Simulation summary

Task: estimate the r²SCAN result for tetragonal NaHf<sub>4</sub>N<sub>5</sub> in I4/m.
Answer: magnetic moment 0.0 μB/atom

Task: estimate the the study of adsorption in BEEF-vdW (on RPBE's structures) result for a (0001) slab of rhombohedral AgGeAsSe in R3m.
Answer: spread of the adsorption energy of HCOO over BEEF-vdW's ensemble 0.27 eV

Q: What does r²SCAN give for monoclinic YZr<sub>4</sub>N<sub>5</sub> in C2/m?
A: The bulk modulus is 241 GPa.

Task: estimate the r²SCAN result for hexagonal CsTlO<sub>2</sub> in P6<sub>3</sub>/mmc.
Answer: theoretical band gap 1.4 eV